DFT results

| formula | space group | case | functional | remark | result |
|---|---|---|---|---|---|
| In2PbBr6 | R3 | neutral Cu interstitial, 36-atom cell | DFT-PBEsol | - | total magnetization of the cell 0.998 Bohr magnetons; largest on-site spin moment 0.310 Bohr magnetons |
| Rb2CrH5 | P4/mmm | Cd substituting for Cr, 1 in 4 | DFT (r2SCAN) | not the ground state | total magnetization of the cell 10 Bohr magnetons; largest on-site spin moment 2.375 Bohr magnetons |
| Cr2AgS4 | I41/amd | neutral Ag interstitial, 28-atom cell | hybrid DFT (HSE06) | - | total magnetization of the cell 21.35 Bohr magnetons; largest on-site spin moment 2.992 Bohr magnetons |
| MgGeP2 | I-42d | Ta substituting for Mg, 10% Ta | DFT-PBEsol | doubtful: the moment doesn't fit the electron count, so bands are partly filled on this k-mesh | total magnetization of the cell 0.777 Bohr magnetons; largest on-site spin moment 0.261 Bohr magnetons |
| PuSi₂ | P6/mmm | neutral vacancy on the silicon sublattice (VSi), 36-atom cell | DFT-PBEsol | not the ground state; doubtful | total magnetization of the cell 64.33 Bohr magnetons |
| ZnS | P3m1 | As substituting for Zn (site 1 of 8), 1 in 24 | DFT (r2SCAN) | - | total magnetization of the cell 1 Bohr magnetons; largest on-site spin moment 0.362 Bohr magnetons |
| Ag₃TiF₇ | R3m | neutral native fluorine interstitial (Fᵢ), 33-atom cell | TASK | - | total magnetization of the cell 1 Bohr magnetons; largest on-site spin moment 0.242 Bohr magnetons |
| T-YNbO₄ | - | tellurium at the niobium position (TeNb), 10% Te | DFT-PBEsol | - | total magnetization of the cell 1 Bohr magnetons; largest on-site spin moment 0.158 Bohr magnetons |